Simulation summary

When rhodium deposition on rhodium (211) via thermal ALD half-cycles of Rh(acac)(1,5-cod) and H2 (doses: 10 Pa for 2 s then 100 Pa for 10 s, with 5 s purges, acac: acetylacetonate, cod: 1,5-cyclooctadiene) is calculated with a mean-field microkinetic model on rev-vdW-DF2 (worse than guessing on published processes) (remark: this model missed its lab check; every site acts as a step edge in the model; the precursor already loosens a ligand as it lands; the model has no sink for the precursor's carbon, so any that stays limits growth; no growth of Rh; that may be false, as this functional puts deposition too far uphill), the net Rh growth per cycle (200 °C) is 0.00 atoms/nm².